According to optB88-vdW, SrLiSb (P-6m2) has an elastic Debye temperature of 254.4 K.
According to N12, MgAlGaSnAs4 (I-4) (at 3 GPa) has a calculated band gap of 1.05 eV.
According to DFT-r2SCAN, InAl$_2$NP$_2$ (I-4m2, no. 119) has a mean electron effective mass of 0.13 electron masses.
According to r²SCAN-L, ScTaN$_2$O (Ima2, no. 46) has a hole mass (harmonic mean over directions) of 0.423 m_e.
At the DFT-PBEsol level, In3Al2P2Sb3 (R3m) (-3% biaxial strain in the (0001) plane) shows a lowest optical phonon at the zone centre (negative if imaginary) of 26.44 cm⁻¹.
According to DFT-PBEsol, MgCd3Te4 (P-4m2) (remark: without LO-TO splitting) has a highest zone-center phonon frequency of 264 cm⁻¹.
According to r²SCAN+D3(BJ)-ATM, LaTaO4 (C2/m) has a formation energy of -3.40 eV per atom.
At the DFT-PBEsol level, HP3-silicon disulfide shows a calculated band gap of 2.91 eV.
At the DFT-PBEsol level, ZrMo2N (P4/nmm) shows a lowest optical phonon at the zone centre (negative if imaginary) of 95.23 cm⁻¹, a resistivity from phonons at 300 K (in the basal plane) of 19.48 μΩ cm, a resistivity from phonons at 300 K (along c) of 54.48 μΩ cm, an electron-phonon coupling constant λ of 0.498 and an electrons' mean free path at 300 K of 6.635 nm.
At the PBEsol on HSE06 bands with spin–orbit coupling level, 1T-hafnium disulfide (+1.5% (0001) biaxial strain) shows an electron mobility at 300 K (mean over directions) of 20.63 cm²/(V s), an electron mobility at 300 K (in the strained plane, on average) of 27.53 cm²/(V s), an electron mobility at 300 K (normal to the strained plane) of 6.819 cm²/(V s), a hole mobility at 300 K (mean over directions) of 20.21 cm²/(V s), a hole mobility at 300 K (in the strained plane, on average) of 8.431 cm²/(V s) and a hole mobility at 300 K (normal to the strained plane) of 43.77 cm²/(V s).
According to DFT-r2SCAN, silver lanthanum molybdate (I-4, no. 82) (10 GPa) has a static dielectric constant of 13.3.
At the DFT-r2SCAN level, rocksalt magnesium selenide (Fm-3m, no. 225) (-2% (001) biaxial strain) shows a density of 4.325 g/cm³, a mean distance to the nearest neighbour of 2.677 Å, a shortest distance from Mg to its first shell of neighbours of 2.677 Å, a longest distance from Mg to its first shell of neighbours of 2.766 Å and a strain normal to the (001) plane of 1.245 %. Measurements on unstrained MgSe (rock salt, Fm-3m) find a density of 4.2 g/cm³.
According to DFT-HSE06, Ti$_5$Rh$_3$ (P4/mmm, no. 123) has a density of states within about 0.2 eV of the Fermi level of 0.457 states/eV per atom.
At the SOGGA level, Pd$_3$TeSe$_5$ (R3, no. 146) shows a volume of 19.6 Å³ per atom.
According to MS0, BaCaSn (P4/nmm) has a volume of 39.2 Å³ per atom.
At the SevenNet-l3i5+D3(BJ) (machine-learned potential) level, ScFClI (R3m, no. 160) shows a volume of 21.5 Å³ per atom.
At the MS-B86bl level, VSSe (P3m1, no. 156) shows a net magnetic moment of 0.32 μB per atom.
At the rVV10 level, Sn$_3$S$_5$Se (R3, no. 146) (remark: without LO-TO splitting) shows a highest zone-center phonon frequency of 304 cm⁻¹.
According to DFT-PBEsol, AgCuGa$_2$Te$_3$S (Cm, no. 8) (+3% (001) biaxial strain) has a volume of 26.3 Å³ per atom.
According to r²SCAN+D4, Sr$_2$OI$_2$ (Ibam, no. 72) (-1% (100) biaxial strain) has a lowest optical phonon at the zone centre (negative if imaginary) of 45.09 cm⁻¹, a mean electronic relative permittivity of 3.687 and a long-wavelength refractive index (mean over directions) of 1.920.
At the LAK level, ZrZnSn (P63/mmc) shows a formation energy of -0.18 eV per atom.
According to r²SCAN+SOC, HgIn$_2$PbBr$_4$ (C2/m, no. 12) has a calculated smallest direct gap of 1.571 eV.
At the DFT-r2SCAN level, Ag$_2$B$_2$TeS$_2$Se (C2, no. 5) (+1.2% (001) biaxial strain) shows a lowest optical phonon at the zone centre (negative if imaginary) of 38.93 cm⁻¹, a mean electronic relative permittivity of 8.446 and a long-wavelength refractive index (mean over directions) of 2.906.
According to GFN1-xTB (tight binding), Ga$_2$AlBAs$_4$ (P3m1, no. 156) has a volume of 20.6 Å³ per atom.
At the SevenNet-0 (machine-learned potential) level, PdAuSn (F-43m, no. 216) shows a volume of 21.7 Å³ per atom.
At the rVV10 level, In$_3$GaTe$_2$Se$_2$ (R3m, no. 160) (under +2.25% shear between [1-100] and [11-20]) (remark: doubtful: the gap is so narrow that the bands may be crossed or inverted) shows a calculated band gap of 0.12 eV.
According to DFT-r2SCAN, TiSi$_3$O$_8$ (P2/m, no. 10) has a density of 4.265 g/cm³, a mean distance to the nearest neighbour of 1.796 Å, a lattice constant a of 4.285 Å, a lattice constant b of 2.732 Å, a lattice constant c of 8.651 Å and a β of the conventional cell of 90.11 °.
At the DFT-PBEsol level, W$_2$IrPt (I4/mmm, no. 139) shows a bulk modulus of 347 GPa.
At the rVV10 level, Nb2O2IBr3 (P1) shows a calculated band gap of 0.74 eV.
According to r²SCAN-L, LaTaPO (P4/nmm, no. 129) has a density of states within about 0.2 eV of the Fermi level of 0.404 states/eV per atom.
According to DFT-HSE06, Nb5Cr (Cmmm) has a volume of 16.8 Å³ per atom.
According to DFT-r2SCAN, InGa3PSb2As (Pmm2) has a formation energy of -0.28 eV per atom.